When eta-AuSn4 (#68) ((010)-plane biaxial strain: +1.6%) is calculated with PET-OMAD-S (machine-learned potential), the strain energy is 2.673 meV per atom and the mean biaxial stress (tension positive) is 1.077 GPa. We ran rev-vdW-DF2 on SnTe3Tl2 (#12) (+2.4% (001) biaxial strain, out-of-plane dimension fixed) and found that its strain energy is 6.263 meV per atom and its mean biaxial stress (tension positive) is 1.103 GPa.